Computed values

We ran r2SCAN, with a core hole on Li2CuTaO4 (space group C2/c, No. 15) (element: O) and found that its mean O 1s core-level binding energy from core-hole calculations is 529.96 eV and its maximum O 1s BE difference between sites is 0.40 eV.
We ran r2SCAN, with a core hole on Hg2O2·H2O (space group P21, No. 4) (element: O) and found that its mean O 1s core-level binding energy from core-hole calculations is 529.39 eV and its maximum O 1s BE difference between sites is 2.22 eV.